Zn diffusion along the Σ17 (410)[001] symmetric tilt grain boundary in fcc Cu
functional: DFT-PBEsol
remark: the same calculation in r2SCAN missed its lab check; may depend on the cell's width
activation energy in the easiest direction minus the bulk's: -1.34 eV
activation energy in the easiest direction minus the bulk's, plus the segregation energy: -1.55 eV

freestanding anatase (I41/amd) TiO2 (100) slab with 8 cation layers, p(2×1), 2 × (3 O → 2 N) per face per 72 Å² cell
functional: r2SCAN+rVV10
remark: not checked against measurements; the k-mesh can miss a band edge
ionisation energy (mean of both faces): 6.13 eV
electron affinity (mean of both faces): 3.99 eV
computed band gap (counting any surface states): 2.15 eV

As-vacancy defect near the interface of pseudomorphically strained In0.5Al0.5As on In0.5Ga0.5As(001), 8.1 Å into In0.5Al0.5As from interface no. 2, site having 2 Al and 2 In atoms as bonding partners
functional: TASK
remark: one site in one model; one charge is only metastable; the defect moves or rebonds away from this site; includes a wider rearrangement of the stack; not converged with the cell's size; the same calculation in HSE06 missed its lab check
transition level above valence band of In0.5Ga0.5As (-2/-3): 1.08 eV

beta-Ga2O3 (C2/m, #12), substitutional Cd on the Ga site, charge +1, spin 1, on the Ga site with 6 O at a mean 2.00 Å, about Cs symmetry, nucleus: Ga with 4 O at 1.82 to 1.89 Å, 3.33 Å from the atom with the most spin
functional: PBEsol on HSE06 geometries
quadrupole coupling eQVzz/h of ⁶⁹Ga: 20.9 MHz
net spin on the atom (in its Voronoi cell): 0.000 electrons

non-crystalline In–Ga–Zn oxide with [In]:[Ga]:[Zn] = 1:1:2, Ga atom (bonded to 4 O; 3.51 Å from the defect) at an O vacancy (charge +2; the missing O was bonded to 1 Ga and 3 Zn; nearest metals Zn at 2.1 Å, Zn at 2.3 Å, Ga at 2.9 Å, Zn at 2.9 Å and Zn at 3.4 Å)
functional: LAK on r2SCAN geometries
remark: such values missed their lab check; a learned potential made the glass
quadrupole coupling C_Q of ⁷¹Ga: 8.0 MHz

amorphous In-Zn oxide (In:Zn = 5:1), Zn atom (bonded to 4 O; 2.57 Å from the defect) at interstitial H (charge -1; as a hydroxyl; nearest metals Zn at 2.5 Å, Zn at 2.6 Å, In at 2.7 Å, In at 2.7 Å and In at 2.8 Å)
functional: DFT-r2SCAN
remark: such values missed their lab check; a learned potential made the glass; it may ionize in a larger cell; metals trap two of the electrons, and in HSE06 such forms are almost never as stable as charge +1
quadrupole coupling C_Q of ⁶⁷Zn: 18.9 MHz
field-gradient asymmetry η: 0.35

monoclinic ZrO2 (P21/c), Sr on Zr's site, net spin 1 μB at charge -1 and 0 μB at charge -2
functional: DD-r2SCAN
remark: one charge is never the lowest (negative U); the host also self-traps holes; such values missed their lab check
vertical photoionization energy (hole release from charge -1): 3.16 eV

polar orthorhombic HfO2 (space group 29) with a cation-site Ti fraction of 6.25%, epitaxially strained to the (001) plane of the polar phase at +1% biaxial strain, in its own lowest-energy orientation, single Hf30Ti2O64 SQS
functional: DFT-r2SCAN
remark: not checked against measurements
computed band gap (counting any defect levels): 3.41 eV